Ir4MgZnTi2 (space group I4/mmm) by r2SCAN -> electronic DOS in a window of about ±0.2 eV centered on the Fermi energy 0.117 states/eV per atom
Co4Ru5 (space group I4/mmm) by PBEsol -> electronic DOS in a window of about ±0.2 eV centered on the Fermi energy 1.217 states/eV per atom
CrCo (space group R-3m) by r2SCAN -> electronic DOS in a window of about ±0.2 eV centered on the Fermi energy 1.192 states/eV per atom, average Fermi velocity 3.573 10⁵ m/s, relative energy E_rel (reference: P4/mmm structure) 138.5 meV atom⁻¹
MnCo3Ga4 (space group P4/mmm) by r2SCAN -> electronic DOS in a window of about ±0.2 eV centered on the Fermi energy 0.369 states/eV per atom, spin polarisation near the Fermi level -3.21 %, max. atomic spin moment ms 2.907 Bohr magnetons
TiIrCoAl (space group F-43m) by r2SCAN+rVV10 -> electronic DOS in a window of about ±0.2 eV centered on the Fermi energy 0.270 states/eV per atom, average Fermi velocity 4.659 10⁵ m/s, spin polarisation near the Fermi level 99.89 %, max. atomic spin moment ms 1.287 Bohr magnetons
PtPdAgGa (space group P4mm) by r2SCAN+SOC -> electronic DOS in a window of about ±0.2 eV centered on the Fermi energy 0.256 states/eV per atom, average Fermi velocity 9.150 10⁵ m/s
Y4Al5Zn (space group Amm2), +1% uniaxial strain along [100] by r2SCAN+SOC -> electronic DOS in a window of about ±0.2 eV centered on the Fermi energy 0.723 states/eV per atom
MoCo3Si4 (space group R3) by OFR2 -> electronic DOS in a window of about ±0.2 eV centered on the Fermi energy 0.736 states/eV per atom
LuB2C2 (space group P4/mbm) by WC -> electronic DOS in a window of about ±0.2 eV centered on the Fermi energy 0.160 states/eV per atom
AgBaOH (space group P4/nmm) by LDA -> electronic DOS in a window of about ±0.2 eV centered on the Fermi energy 0.122 states/eV per atom
CsCd4Bi3 (space group P4/mmm), +2.4% uniaxial strain along [110] by r2SCAN+D4 -> electronic DOS in a window of about ±0.2 eV centered on the Fermi energy 0.116 states/eV per atom
NaInAs (space group P-1) by PBEsol -> electronic DOS in a window of about ±0.2 eV centered on the Fermi energy 0.100 states/eV per atom
Au2AlBO4 (space group I-4), on the lattice of Ag2AlBO4 by r2SCAN -> electronic DOS in a window of about ±0.2 eV centered on the Fermi energy 0.413 states/eV per atom
Nb5W2 (space group R-3m), on the lattice of V5W2 by r2SCAN -> electronic DOS in a window of about ±0.2 eV centered on the Fermi energy 0.658 states/eV per atom, Hill shear modulus 115.4 GPa, E_VRH 318.5 GPa, C11 580.1 GPa, C12 374.6 GPa, C13 363.9 GPa
Ag3CuAl4 (space group Pmmm) by r2SCAN -> electronic DOS in a window of about ±0.2 eV centered on the Fermi energy 0.331 states/eV per atom
Fe5Cd (space group Cmmm) by vdW-DF-cx -> electronic DOS in a window of about ±0.2 eV centered on the Fermi energy 0.764 states/eV per atom, spin polarisation near the Fermi level -19.00 %, max. atomic spin moment ms 2.464 Bohr magnetons
LaSc2Si4 (space group Immm), -0.5% biaxial strain in the (001) plane by r2SCAN -> electronic DOS in a window of about ±0.2 eV centered on the Fermi energy 0.411 states/eV per atom, elastic strain energy 0.718 meV atom⁻¹, ⟨σ∥⟩ (tension positive) -1.140 GPa
VNb2S3Se3 (space group P3m1) by r2SCAN+rVV10 -> electronic DOS in a window of about ±0.2 eV centered on the Fermi energy 0.592 states/eV per atom, spin polarisation near the Fermi level 31.68 %, max. atomic spin moment ms 1.328 Bohr magnetons
TcCuF6 (space group R-3) by AM05 (remark: doubtful: the average over energy may be far from the value at the Fermi level itself, and can even change the other way) -> electronic DOS in a window of about ±0.2 eV centered on the Fermi energy 1.499 states/eV per atom
Ru3CoNiAl5 (space group P4mm), at 12 GPa by PBEsol -> electronic DOS in a window of about ±0.2 eV centered on the Fermi energy 0.532 states/eV per atom
NbSn (space group I4/mmm) by r2SCAN -> electronic DOS in a window of about ±0.2 eV centered on the Fermi energy 0.660 states/eV per atom, average Fermi velocity 3.590 10⁵ m/s
YCuO3 (space group R-3c), +1.6% biaxial strain in the (0001) plane, other dimensions held by PBEsol -> electronic DOS in a window of about ±0.2 eV centered on the Fermi energy 0.265 states/eV per atom, elastic strain energy 6.788 meV atom⁻¹, ⟨σ∥⟩ (tension positive) 7.047 GPa
Cr2AuN (space group Pmmn) by optB86b-vdW (remark: not the ground state; doubtful) -> electronic DOS in a window of about ±0.2 eV centered on the Fermi energy 0.856 states/eV per atom
AlGa (space group R-3m), -1.5% biaxial strain in the (0001) plane, other dimensions held by r2SCAN -> electronic DOS in a window of about ±0.2 eV centered on the Fermi energy 0.364 states/eV per atom, average Fermi velocity 15.03 10⁵ m/s, elastic strain energy 4.225 meV atom⁻¹, ⟨σ∥⟩ (tension positive) -2.830 GPa